Simulation summary

trigonal MgZn5S6 in P3m1 by GLLB-SC -> harmonic mean of the directional hole effective masses 0.563 m₀
C6H5NO3 in P21/m, at 1 GPa by r²SCAN -> harmonic mean of the directional hole effective masses 2.188 m₀
tetragonal Pb2Mg2SSe3 in P4mm, +3% isotropic strain within the (110) plane by r²SCAN -> harmonic mean of the directional hole effective masses 0.280 m₀, E(ε) − E(0) 13.91 meV atom⁻¹, mean in-plane normal stress in the tension-positive convention 2.644 GPa
RbBaCl3 in R-3 by mBEEF (remark: doubtful) -> harmonic mean of the directional hole effective masses 5.371 m₀
orthorhombic Ca2PtO4 in Cmmm, at 12 GPa by vdW-DF2 (remark: doubtful) -> harmonic mean of the directional hole effective masses 1.572 m₀
tetragonal MgAt2 in I-42d by PBEsol -> harmonic mean of the directional hole effective masses 0.574 m₀, GH 4.10 GPa, Young's modulus (Voigt–Reuss–Hill average) 10.49 GPa, stiffness matrix element C11 11.59 GPa, stiffness matrix element C12 3.81 GPa
trigonal CsRbCdFeH6 in P3m1, at the lattice parameters of CsRbMgFeH6 by LDA (remark: doubtful) -> harmonic mean of the directional hole effective masses 6.334 m₀
monoclinic Ge2H4O2SSe in Pc, at 2 GPa by r2SCAN+D3(BJ) -> harmonic mean of the directional hole effective masses 1.034 m₀
Ag2HfSeO6 in Fm-3m, on the lattice of Ag2HfTeO6 by r²SCAN -> harmonic mean of the directional hole effective masses 2.348 m₀
weberite-type La3NbO7 in Pnma, -2.4% isotropic strain within the (100) plane by r2SCAN+SOC -> harmonic mean of the directional hole effective masses 2.174 m₀
hexagonal InAl3Se4 in P63mc by r2SCAN+D3(BJ) -> harmonic mean of the directional hole effective masses 0.474 m₀, median optical transition energy 5.490 eV
tetragonal MgCdSi2As4 in I-4 by PBEsol -> harmonic mean of the directional hole effective masses 0.198 m₀, GH 29.56 GPa, Young's modulus (Voigt–Reuss–Hill average) 77.01 GPa, stiffness matrix element C11 98.57 GPa, stiffness matrix element C12 49.38 GPa
rhombohedral CaGeSe2O8 in R-3m by SCAN -> harmonic mean of the directional hole effective masses 1.461 m₀
hexagonal GaAlSe2 in P-6m2, -3% isotropic strain within the (0001) plane by rev-vdW-DF2 -> harmonic mean of the directional hole effective masses 0.359 m₀, median optical transition energy 4.747 eV, E(ε) − E(0) 16.81 meV atom⁻¹, mean in-plane normal stress in the tension-positive convention -3.685 GPa
triclinic C12H16Cl4N2O6Pt in P-1, at 8 GPa by rVV10 (remark: doubtful: the cell isn't fully relaxed) -> harmonic mean of the directional hole effective masses 2.050 m₀
CaZrSi2O7 in C2 by r²SCAN (remark: doubtful) -> harmonic mean of the directional hole effective masses 2.665 m₀
C9H6AuClN3PS3 in P-1 by BLYP+D3(BJ) (remark: doubtful: the result may owe much to the strain of another method's geometry) -> harmonic mean of the directional hole effective masses 4.088 m₀
tetragonal CsAgCdTe2 in I-4m2 by PBEsol -> harmonic mean of the directional hole effective masses 0.353 m₀, GH 5.18 GPa, Young's modulus (Voigt–Reuss–Hill average) 14.49 GPa, stiffness matrix element C11 53.75 GPa, stiffness matrix element C12 9.51 GPa
trigonal BeZn2Se2Te in P3m1, +0.75% isotropic strain within the (10-10) plane by PBEsol -> harmonic mean of the directional hole effective masses 0.294 m₀, E(ε) − E(0) 0.854 meV atom⁻¹, mean in-plane normal stress in the tension-positive convention 0.891 GPa
GaAlP2 in P3m1, -1% biaxial strain in the (0001) plane by LDA -> harmonic mean of the directional hole effective masses 0.320 m₀, E(ε) − E(0) 2.679 meV atom⁻¹, mean in-plane normal stress in the tension-positive convention -2.097 GPa
rhombohedral Mg2ZrTiO6 in R3, +2.4% biaxial strain parallel to (11-20), zero out-of-plane strain by r²SCAN -> harmonic mean of the directional hole effective masses 2.023 m₀, E(ε) − E(0) 13.82 meV atom⁻¹, mean in-plane normal stress in the tension-positive convention 8.504 GPa
RaCaScNbO6 in F-43m by PBEsol (remark: doubtful) -> harmonic mean of the directional hole effective masses 1.375 m₀
tetragonal Mg4SnO5 in I4 by PBEsol -> harmonic mean of the directional hole effective masses 1.047 m₀
monoclinic Ba2La2Cu2Se3S3 in Pm, +1.5% isotropic strain within the (001) plane by r²SCAN (remark: doubtful) -> harmonic mean of the directional hole effective masses 1.711 m₀
tetragonal potassium tellurate (K2TeO4) in I4/mmm, at the lattice parameters of Rb2TeO4 by PBEsol -> harmonic mean of the directional hole effective masses 2.353 m₀, GH 28.69 GPa, Young's modulus (Voigt–Reuss–Hill average) 62.13 GPa, stiffness matrix element C11 168.9 GPa, stiffness matrix element C12 9.08 GPa
WO3 in Pbcn, +2.4% uniaxial strain along [001] by r²SCAN (remark: doubtful) -> harmonic mean of the directional hole effective masses 1.914 m₀
Ge2AlTaO6 in R-3, R-3 order with 100% unlike pairs by GAM -> harmonic mean of the directional hole effective masses 0.634 m₀
CdI2-type silicon disulfide, at 2 GPa by r2SCAN-L (remark: doubtful) -> harmonic mean of the directional hole effective masses 0.655 m₀
UH2O4 in Cmce by PBEsol+U+SOC -> harmonic mean of the directional hole effective masses 1.301 m₀
cubic Rb3TaS4 in I-43m, at the lattice parameters of Rb3TaSe4 by r²SCAN -> harmonic mean of the directional hole effective masses 1.836 m₀
Mg3Cd2Zn3O8 in Cm, at 12 GPa by r²SCAN -> harmonic mean of the directional hole effective masses 1.119 m₀
monoclinic C12H16CdN2S8 in C2/m by HSE06+D3(BJ) (remark: doubtful) -> harmonic mean of the directional hole effective masses 2.713 m₀